Si₃₆F₈O₆₈ model of FSG (SiOF) containing 7 atom % F, one Ar atom | r²SCAN+rVV10 (remark: not checked against measurements; the glass is a bond-switching model) | solution energy at the lowest site (from the free gas, negative if bound, median over 5 cells) -0.26 eV | solution energy at the lowest site with zero-point energy (from the free gas, negative if bound, median over 5 cells) -0.25 eV
clean m-ZrO₂(1̄11), surface Zr atom (bonded to 6 O, and to F of the adsorbate; 1.6 Å below the adsorbate-free surface's top heavy atom; one of 2 alike) beside reacted ClF3 (split into ClF (on O and Zr) and 2 × F (on Zr)), surface coverage 0.75 nm⁻² | HSE06 ΔSCF on r²SCAN+rVV10 geometries (remark: its lab check passed, but had no case like this; its calibration, in a metal, may not carry over; other products may be lower; less sure for a transition metal in a compound) | core-level Zr 3d5/2 binding energy (from the vacuum level of the adsorbate-free surface, calibrated to one measured line) 186.84 eV
(2×1)-reconstructed Si(100) surface with each dimer atom capped by one Cl, O atom (in O4Ru; bonded to Ru, and to 2 Si of the surface; O-Ru 2.26 Å, O-surface Si 1.65 to 1.72 Å; one of 2 alike) of reacted RuO4 (split into Ru (on Si) and 4 × O (on Si)), surface coverage 0.85 nm⁻² | r²SCAN ΔSCF on r²SCAN+rVV10 geometries (remark: not checked against measurements; other products may be lower) | initial-state part of the O 1s shift (relative to O bonded to Ru in gaseous RuO4) -0.50 eV
half-Heusler BiNiMg | RPBE (remark: not checked against measurements) | squared Drude plasma energy 27.0 eV²
TiP-type ZrP | optB88-vdW//rev-vdW-DF2 (remark: not checked against measurements) | formation energy (from solid Zr and black phosphorus) -1.46 eV/atom
reaction O2* → 2 O* on Ru(0001) precovered with 2.9 tmm per nm², 1.02 nm² cell, tmm: trimethylenemethane | harmonic transition-state theory on rev-vdW-DF2 (remark: this method missed its lab check on clean surfaces' barriers; no saddle, as the path falls straight to the products) | log10 of the backward rate constant in s⁻¹ (300 °C, per site at unit coverages) -17.3
wurtzite ZnO(0001) film sandwiched between Si-terminated NiSi₂(111) electrodes under short-circuit conditions, 8 cation planes thick, fluorite-type NiSi2 strained to fit the film, abrupt single-domain model, planes counted from the interface that the polarization points away from | r²SCAN+rVV10 (remark: not checked against measurements) | density of states at the Fermi level in cation plane 1 0.0099 per eV per cation | density of states at the Fermi level in cation plane 2 0.0072 per eV per cation | density of states at the Fermi level in cation plane 3 0.0070 per eV per cation | density of states at the Fermi level in cation plane 4 0.0054 per eV per cation | density of states at the Fermi level in cation plane 5 0.0038 per eV per cation | density of states at the Fermi level in cation plane 6 0.0029 per eV per cation
amorphous In-Ga-Zn oxide (In:Ga:Zn = 1:3:2), O atom (bonded to 3 Ga and 1 Zn; 2.52 Å from the defect) at an O vacancy holding one H (charge +1; as H on metal; the missing O was bonded to 3 Ga and 1 Zn; nearest metals Ga at 1.8 Å, Ga at 2.2 Å, Ga at 2.3 Å, Zn at 2.3 Å and Ga at 2.9 Å) | LAK on r²SCAN geometries (remark: such values missed their lab check; a learned potential made the glass) | quadrupole coupling C_Q of ¹⁷O -2.70 MHz
the gas-phase ion-pair formation e⁻ + ZrS → Zr⁺ + S⁻ + e⁻ | B2GP-PLYP-D3(BJ)//ωB97X-D3(BJ) (remark: not checked against measurements; a ground state's spin is unsure; an atom's spin-orbit lowering may be too small) | thermochemical threshold energy at 0 K 10.17 eV
bare Cu(111), reaction pyrrole → NC4H4* + H* (by N-H scission), 0.88 nm² cell, gas at 10 Pa | transition-state theory on r²SCAN+rVV10 (remark: this method missed its lab check on sticking probabilities) | Arrhenius activation energy of the reaction from the adsorbed state (250 °C) 0.92 eV | log10 of the prefactor of the reaction from the adsorbed state in s⁻¹ (250 °C) 12.6 | log10 of the rate constant of the reaction from the adsorbed state in s⁻¹ (250 °C) 3.8 | log10 of the reverse rate constant in s⁻¹ (250 °C) 3.4 | log10 of the reaction probability per collision (250 °C) -4.5
gaseous MoF, name: molybdenum monofluoride | CCSD(T)//ωB97X-D3(BJ) (remark: not checked against measurements; a ground state's spin is unsure) | adiabatic electron affinity 0.94 eV | anion vertical detachment energy 0.96 eV
tetragonal Rh₂CaP₂ (No. 139), crystal structure from r2SCAN | r²SCAN + Boltzmann transport with a constant mean free path (remark: not checked against measurements) | transverse orbital magnetoresistance Δρ/ρ (averaged over three axes, with field times mean free path at 100 T nm) 1.9 % | transverse orbital magnetoresistance Δρ/ρ (averaged over three axes, with field times mean free path at 1000 T nm) 62 % | longitudinal orbital magnetoresistance Δρ/ρ (averaged over three axes, with field times mean free path at 100 T nm) 0.79 % | longitudinal orbital magnetoresistance Δρ/ρ (averaged over three axes, with field times mean free path at 1000 T nm) 15 %